Computed values

At the DD-PBE0 on HSE06 geometries level, a Ge–O defect pair (Ge_Si–O_i) in alpha-quartz silica (charge +2, spin 1, about C1 symmetry, nucleus: O with 2 Si at 1.57 to 1.65 Å, 3.32 Å from the atom with the most spin) shows an isotropic part of the ¹⁷O hyperfine tensor of -3.72 MHz, an electron–nuclear dipolar coupling constant T for ¹⁷O (A∥ = A_iso + 2T) of -1.30 MHz, a ¹⁷O quadrupolar coupling constant CQ of -5.14 MHz and a Voronoi spin population of the atom of 0.011 electrons.